DFT results

Crystal, Space group, Theory, E_f [eV/atom], lab value
manganese dioxide, "Pbcn, no. 60", r2SCAN+U, -1.82, "MnO2 (pyrolusite, β, P42/mnm): formation enthalpy -520.03 kJ/mol, or -1.7966 eV/atom"
MnRhGe, "Pnma, no. 62", r2SCAN+rVV10, -0.52, -
RuPd2Be2, "I4/mmm, no. 139", r²SCAN, -0.32, -
GdSeS, "Cmce, no. 64", r2SCAN+D3, -1.85, -
Rb3As, P63/m, r²SCAN, -0.38, -
Co4O5, "P-1, no. 2", r2SCAN+U+rVV10, -1.07, -
ordered Cd0.5Zn0.5Cl2, "Imma, no. 74", r2SCAN+rVV10, -1.41, -
LiMnOF2, "Cc, no. 9", r²SCAN, -2.65, -
Y2Re2O7, "Fd-3m, no. 227", r²SCAN, -2.63, -
MoBeB2, "C2/m, no. 12", GGA-PBE, -0.07, -
Cs2AuCrCl6, I4/mmm, r2SCAN+U, -1.53, -
RbErBeO3, "P6_3/mmc, no. 194", r²SCAN, -2.91, -
ZrOsIr4, "P4/mmm, no. 123", r²SCAN, -0.51, -
Rb3CrCl5, "C2/c, no. 15", r2SCAN+U, -1.91, -
Cs4PtO4, "C2/m, no. 12", r2SCAN+rVV10, -1.29, -
CsTlSn2Te6, "P1, no. 1", r²SCAN, -0.41, -